When Rb2AgHg2Cl8 [C2/m] is calculated with r2SCAN+rVV10 shifted to the HSE06 gap, the calculated absorption onset energy minus bandgap is 0.01 eV, the direct absorption edge (α = 10 μm⁻¹) is 1.68 eV, the coefficient of direct absorption for 589 nm light is 0.00 per μm and the theoretical maximum power conversion efficiency of a 0.5 μm thick solar cell from direct absorption is 10.8 %.